Crystal	Case	Method	Remark	Isotropic HFCC of ⁶⁷Zn [MHz]	Smallest-magnitude principal value of the ⁶⁷Zn hyperfine tensor [MHz]	Intermediate-magnitude principal value of the ⁶⁷Zn hyperfine tensor [MHz]	⁶⁷Zn hyperfine coupling A_zz (largest-magnitude principal value) [MHz]
amorphous multicomponent oxide with In, Ga and Zn cations in a mole ratio of 1:3:6	Zn atom (neighbours O at 1.92, 1.96, 1.97 and 1.98 Å; nearest metal Zn at 2.97 Å; 4.26 Å from the defect) at interstitial H (charge 0; as H on metal; nearest metals Ga at 1.8 Å, Ga at 2.5 Å, Zn at 2.7 Å, Zn at 3.1 Å and Zn at 3.3 Å)	HSE06 on r²SCAN geometries	a learned potential made the glass; the isotropic part lacks core polarization; this form is never the stable one in HSE06	-6.4	-2.6	-7.8	-8.8
a-InGaZnO4 at a low density of 5.53 g/cm³	Zn atom (neighbours O at 1.91, 1.92 and 1.98 Å; H at 1.75 Å; nearest metal Zn at 3.09 Å; 1.75 Å from the defect) at interstitial H (charge 0; as H on metal; nearest metals Zn at 1.7 Å, Zn at 1.8 Å, Ga at 3.1 Å, Zn at 3.4 Å and Ga at 3.6 Å)	LAK on r²SCAN geometries	a learned potential made the glass; the structure isn't a minimum in HSE06; the isotropic part lacks core polarization; this form is never the stable one in HSE06	-25.6	-8.5	-28.2	-40.1
a-Ga-Zn-O (cation ratio Ga:Zn = 1:5)	Zn atom (neighbours O at 1.93, 1.94, 1.94 and 2.13 Å; nearest metal Zn at 2.87 Å; 7.24 Å from the defect) at an O vacancy holding one H (charge 0; as H on metal; the missing O was bonded to 1 Ga and 2 Zn; nearest metals Zn at 1.8 Å, Zn at 2.1 Å, Zn at 2.7 Å, Zn at 2.8 Å and Ga at 2.8 Å)	r2SCAN	not checked against measurements; a learned potential made the glass; the structure isn't a minimum in HSE06; the isotropic part lacks core polarization; this form is never the stable one in HSE06	6.8	5.8	6.1	8.4
a-Ga-Zn-O (cation ratio Ga:Zn = 1:2)	Zn atom (neighbours O at 1.92, 1.95, 2.00 and 2.12 Å; nearest metal Zn at 2.77 Å; 5.04 Å from the defect) at an O vacancy (charge +1; the missing O was bonded to 1 Ga and 3 Zn; nearest metals Ga at 2.0 Å, Zn at 2.1 Å, Zn at 2.3 Å, Zn at 2.4 Å and Zn at 3.5 Å)	HSE06 on r²SCAN geometries	not checked against measurements; a learned potential made the glass; the isotropic part lacks core polarization; this form is never the stable one in HSE06	14.9	14.2	14.5	16.1